Calculated properties

1. hydroxyl-terminated bixbyite In$_{2}$O$_{3}$(111) with 3.4 bridging OH groups per square nanometer, C atom (in C2H5O; bonded to 2 H, O and C) of the adsorbed product of the step OH* + EtOH → OEt* + H2O, θ = 0.56 nm⁻²: r²SCAN ΔSCF on r²SCAN+rVV10 geometries (remark: not checked against measurements; the product may have lower forms) C 1s core-electron binding-energy shift referenced to the C with 2 H, O and C neighbours in gas-phase EtOH -1.83 eV, initial-state part of the C 1s shift (relative to C bonded to 2 H, O and C in gaseous EtOH) -0.17 eV, final-state (screening) part of the C 1s shift (relative to C bonded to 2 H, O and C in gaseous EtOH) -1.66 eV
2. α-cristobalite SiO$_{2}$ (101) with silanol number α$_{OH}$ = 4.9 nm⁻² (single silanols), C atom (in C2H4Al; bonded to 2 H, C and Al; one of 2 alike) of the adsorbed product of the step O-AlEt2* → O-Al(CH2CH2)* + C2H6 (earlier: AlEt3 monomer binds at O-H and loses Et as C2H6), θ = 0.61 nm⁻²: r²SCAN ΔSCF on r²SCAN+rVV10 geometries (remark: not checked against measurements; the product may have lower forms) C 1s core-level shift vs. C bonded to 2 H, C and Al in gas-phase Al(C2H5)3 -0.97 eV, C 1s core-level shift, initial-state term, relative to C with 2 H, C and Al neighbors in gaseous Al(C2H5)3 -0.17 eV, core-hole screening contribution to the C 1s BE shift, referenced to C bonded to 2 H, C and Al in gaseous Al(C2H5)3 -0.80 eV